Calculations on the reaction [C4H9O3P]H* + Hf(MeCp)2Me(OMe) → [C4H9O3P]Hf(MeCp)2(OMe)* + CH4 (Hf(MeCp)2Me(OMe) = methoxo(methyl)bis(methylcyclopentadienyl)hafnium) at a full inhibitor layer of butylphosphonic acid (bound by BuPO3H2 + OH* → PC4H10O3* + H2O; 3.4 per nm²), less one molecule per cell, on OH-terminated amorphous SiO2 (4.1 OH nm⁻²) (cell footprint 1.45 nm², gas pressure set to 10 Pa) with transition-state theory on rev-vdW-DF2//r²SCAN+rVV10 (remark: not checked against measurements; from a constrained structure, not a true saddle; one patch of a glass that a learned potential made; the slab has a lower form; the true top may be higher; with estimated vibrations) yield an Arrhenius activation energy at 250 °C, relative to the adsorbed state of 0.72 eV, a log10(k/s⁻¹) from the adsorbed state at 250 °C of 4.3, a log10 of the reverse rate constant in s⁻¹ at 250 °C of -6.3 and a log10 of the reaction probability at 250 °C of -7.5.